Computed values

Within r2SCAN+rVV10, Cr<sub>3</sub>C<sub>2</sub>(100) (Pnma)/MoSe<sub>2</sub>(0001) (P6<sub>3</sub>/mmc) (remark: this method failed a lab check: work of separation) is found to have a work of separation of 1.43 J/m².
Within r2SCAN+rVV10, La<sub>3</sub>TaO<sub>7</sub>(100) (Cmcm)/BaO<sub>2</sub>(001) (I4/mmm) is found to have a work of separation of 0.64 J/m², a shortest distance across of 2.42 Å and an interface dipole of -1.43 eV.
PrCd(110) (Pm-3m)/KLaO<sub>2</sub>(10-14) (R-3m) was studied in r2SCAN+rVV10 (remark: this method failed a lab check: work of separation), where its work of separation equals 0.81 J/m².
Within r2SCAN+rVV10, Cu<sub>3</sub>Ge(001) (Pmmn)/TiRe(100) (Pm-3m) is found to have a work of separation of 4.12 J/m², a shortest distance across of 2.47 Å and a contact potential of -0.12 eV.
Im-3m Mo(110) on Fd-3m NdPt2(110) was studied in r2SCAN+rVV10, where its work of separation equals 3.96 J/m², its shortest distance across equals 2.48 Å and its contact potential equals 1.03 eV.
Within r2SCAN+rVV10, the interface between W(110) and Ti-terminated Ti<sub>2</sub>AlN(0001) is found to have a work of separation of 6.26 J/m², a work of adhesion (at most twice the metal's surface energy) of 6.26 J/m², a contact angle of 53 degrees and a spacing of 2.33 Å.
Within r2SCAN+rVV10, C2/c Y2MoO6(100) on P4/nmm SrTiN2(001) is found to have a work of separation of 1.10 J/m², a shortest distance across of 2.54 Å and an interface dipole of 1.40 eV.
Within r2SCAN+rVV10, TiSi<sub>2</sub>(111) (Fddd)/MoP<sub>2</sub>(111) (Cmc2<sub>1</sub>) is found to have a work of separation of 2.49 J/m², a shortest distance across of 2.26 Å and a contact potential of -0.27 eV.
Within r2SCAN+rVV10, RuAl(110) (Pm-3m)/Yb(110) (Fm-3m) is found to have a work of separation of 2.88 J/m² and a shortest distance across of 2.69 Å.
Within r2SCAN+rVV10, NiSi<sub>2</sub>(110) (Fm-3m)/ScAs(100) (Fm-3m) is found to have a work of separation of 1.10 J/m², a shortest distance across of 2.50 Å and a contact potential of 0.34 eV.
the interface between Cu(111) and RuO<sub>2</sub>(100) was studied in r2SCAN+rVV10, where its work of separation equals 1.92 J/m², its work of adhesion (at most twice the metal's surface energy) equals 1.92 J/m², its contact angle equals 88 degrees and its spacing equals 1.45 Å.
Within r2SCAN+rVV10, Ni<sub>2</sub>Si(101) (Pnma)/RuAl(111) (Pm-3m) is found to have a work of separation of 4.92 J/m², a shortest distance across of 2.33 Å and a contact potential of 0.37 eV.
the interface between Al(001) and CaF<sub>2</sub>(110) was studied in r2SCAN+rVV10 (remark: this method failed a lab check: a work of adhesion's change between two substrates), where its work of separation equals 0.46 J/m², its work of adhesion (at most twice the metal's surface energy) equals 0.46 J/m² and its contact angle equals 128 degrees.
Within r2SCAN+rVV10, LaRh(010) (Cmcm)/LaSe(100) (Fm-3m) is found to have a work of separation of 0.92 J/m², a shortest distance across of 2.58 Å and a contact potential of 0.48 eV.
Ag(111) (Fm-3m)/Cs<sub>2</sub>PtC<sub>2</sub>(10-10) (P-3m1) was studied in r2SCAN+rVV10 (remark: this method failed a lab check: work of separation), where its work of separation equals 0.42 J/m².
ScAlN<sub>2</sub>(010) (Pmc2<sub>1</sub>) [wurtzite (10-10)]/PrScO<sub>3</sub>(001) (Pnma) was studied in r2SCAN+rVV10, where its work of separation equals 1.86 J/m², its shortest distance across equals 2.15 Å and its interface dipole equals 0.35 eV.
Within r2SCAN+rVV10, the interface between Tl(0001) and rutile-type TiO<sub>2</sub>(101) (remark: this method failed a lab check: a work of adhesion's change between two substrates) is found to have a work of separation of 0.52 J/m², a work of adhesion (at most twice the metal's surface energy) of 0.52 J/m² and a contact angle of 84 degrees.
MnI<sub>2</sub> (2L) was studied in r2SCAN+rVV10, where its work of separation equals 0.201 J/m², its shear stiffness equals 8.8 GPa/nm and its gap between the layers' outermost nuclei equals 3.532 Å.
Within r2SCAN+rVV10, the interface between Al<sub>3</sub>Sc(111) and GaPO<sub>4</sub>(01−12) (remark: this method failed its lab check) is found to have a work of separation of 1.14 J/m², a work of adhesion (at most twice the metal's surface energy) of 1.14 J/m² and a contact angle of 104 degrees.
Fm-3m CaO(100) on I-42m Cu2ZnGeS4(001) was studied in r2SCAN+rVV10, where its work of separation equals 0.77 J/m², its shortest distance across equals 1.98 Å and its interface dipole equals -1.68 eV.
LaMg<sub>2</sub>(100) (Fd-3m)/NaTmS<sub>2</sub>(10-14) (R-3m) was studied in r2SCAN+rVV10 (remark: this method failed a lab check: work of separation), where its work of separation equals 0.70 J/m².
Within r2SCAN+rVV10, InBi(001) (P4/nmm)/Nb<sub>3</sub>Au(100) (Pm-3n) is found to have a work of separation of 2.31 J/m², a shortest distance across of 2.77 Å and a contact potential of 0.35 eV.
Within r2SCAN+rVV10, Cmcm YGe3(001) on P-6m2 InSe(0001) (remark: this method failed a lab check: work of separation) is found to have a work of separation of 0.45 J/m².
Ni<sub>3</sub>B(010) (Pnma)/Sb<sub>2</sub>Te<sub>3</sub>(0001) (R-3m) was studied in r2SCAN+rVV10 (remark: this method failed a lab check: work of separation), where its work of separation equals 2.48 J/m².